DFT results

We ran r2SCAN+SOC on CRhTi2 in P63/mmc and found that its DOS within ~0.2 eV of EF is 0.472 states/eV per atom.

When V5Ni in Cmmm (on the lattice of V5Pt) is calculated with vdW-DF3-opt1, the DOS within ~0.2 eV of EF is 1.218 states/eV per atom.

When Rh2AgZn3 in P4/mmm is calculated with MS2, the DOS within ~0.2 eV of EF is 0.240 states/eV per atom.

When HfNb2Se6 in P-31m is calculated with r2SCAN+D3(BJ), the DOS within ~0.2 eV of EF is 0.518 states/eV per atom.

We ran DFT (r2SCAN) on BiKNb2O6 in P4mm and found that its DOS within ~0.2 eV of EF is 0.363 states/eV per atom.

When As2Ga4InSb3 in R3m (-1.5% uniaxial strain along [0001]) is calculated with DFT (PBEsol), the DOS within ~0.2 eV of EF is 0.038 states/eV per atom, the energy difference ΔE with respect to the unstrained lattice is 1.915 meV per atom and the uniaxial stress (tension positive) is -1.489 GPa.

We ran DFT (PBEsol) on AsPSc2 in R-3m and found that its DOS within ~0.2 eV of EF is 0.143 states/eV per atom, its isotropic shear modulus μ (Hill approximation) is 60.51 GPa, its Hill-averaged Young's modulus is 150.6 GPa, its elastic stiffness c11 is 174.1 GPa, its elastic stiffness c12 is 51.94 GPa and its elastic stiffness c13 is 68.78 GPa.

When GaMo2Ta in P4/mmm is calculated with MS-PBEl, the DOS within ~0.2 eV of EF is 0.724 states/eV per atom and the average vF is 3.569 10⁵ m/s.

We ran mBEEF on HfVInN in P-3m1 and found that its DOS within ~0.2 eV of EF is 0.445 states/eV per atom.

We ran PBEsol+SOC on Mn2CoZn in P4mm (-1.5% biaxial strain in the (100) plane) and found that its DOS within ~0.2 eV of EF is 1.028 states/eV per atom, its maximum local spin moment is 3.232 μ_B and its largest orbital moment magnitude on any atom is 0.041 μ_B.

We ran hybrid DFT (HSE06) on CuGeP2 in I-42d (+2% biaxial strain in the (001) plane, other dimensions held) and found that its DOS within ~0.2 eV of EF is 0.441 states/eV per atom, its energy difference ΔE with respect to the unstrained lattice is 8.029 meV per atom and its ⟨σ∥⟩ (tension positive) is 3.347 GPa.

When InRh2Si in P4/mmm is calculated with DFT (PBEsol), the DOS within ~0.2 eV of EF is 0.323 states/eV per atom, the average vF is 5.640 10⁵ m/s, the isotropic shear modulus μ (Hill approximation) is 58.68 GPa, the Hill-averaged Young's modulus is 159.8 GPa, the elastic stiffness c11 is 350.9 GPa and the elastic stiffness c12 is 116.0 GPa.

We ran optB88-vdW on AlIn3Sr2 in Cm and found that its DOS within ~0.2 eV of EF is 0.344 states/eV per atom.

We ran r2SCAN-L on Ge2HgNiY in I-4m2 (+0.75% biaxial strain in the (001) plane) and found that its DOS within ~0.2 eV of EF is 0.267 states/eV per atom, its energy difference ΔE with respect to the unstrained lattice is 0.904 meV per atom and its ⟨σ∥⟩ (tension positive) is 0.934 GPa.

We ran SOGGA on ZrFeIrIn in F-43m and found that its DOS within ~0.2 eV of EF is 0.250 states/eV per atom and its average vF is 2.415 10⁵ m/s.

When AuBiSr in I41md is calculated with r2SCAN+D3(BJ), the DOS within ~0.2 eV of EF is 0.343 states/eV per atom.

When Cu3Ir4Si2 in P-3m1 is calculated with DFT (PBEsol), the DOS within ~0.2 eV of EF is 0.508 states/eV per atom, the isotropic shear modulus μ (Hill approximation) is 100.0 GPa, the Hill-averaged Young's modulus is 266.7 GPa, the elastic stiffness c11 is 419.1 GPa, the elastic stiffness c12 is 221.9 GPa and the elastic stiffness c13 is 182.2 GPa.

When LaSn2Y in P4/mmm is calculated with WC, the DOS within ~0.2 eV of EF is 0.924 states/eV per atom.

We ran DFT (LDA) on CaGeZn in P63/mmc and found that its DOS within ~0.2 eV of EF is 0.199 states/eV per atom.

We ran DFT (PBEsol) on HfInPd2 in Fm-3m and found that its DOS within ~0.2 eV of EF is 0.580 states/eV per atom, its average vF is 4.606 10⁵ m/s, its isotropic shear modulus μ (Hill approximation) is 40.57 GPa, its Hill-averaged Young's modulus is 112.5 GPa, its elastic stiffness c11 is 186.0 GPa and its elastic stiffness c12 is 154.8 GPa.

We ran hybrid DFT (HSE06) on BaCdEu4 in P4/mmm (remark: doubtful: it relaxed to a cell whose proportions differ from the given one's by over 8%) and found that its DOS within ~0.2 eV of EF is 0.859 states/eV per atom, its spin polarization near the Fermi level is 29.63 %, its isotropic shear modulus μ (Hill approximation) is 8.22 GPa, its Hill-averaged Young's modulus is 20.42 GPa, its elastic stiffness c11 is 26.96 GPa and its elastic stiffness c12 is 5.09 GPa.

We ran optPBE-vdW on AgAl4 in C2/m (on the lattice of AgZn4) and found that its DOS within ~0.2 eV of EF is 0.353 states/eV per atom.

We ran AM05 on Al3Ru2 in I4/mmm and found that its DOS within ~0.2 eV of EF is 0.289 states/eV per atom.

When KRuO3 in P4/mmm is calculated with optB86b-vdW, the DOS within ~0.2 eV of EF is 0.781 states/eV per atom.